Simulation summary

[r²SCAN] Ca₃Pt₄Si₄ in Immm, no. 71: bulk modulus K = 110 GPa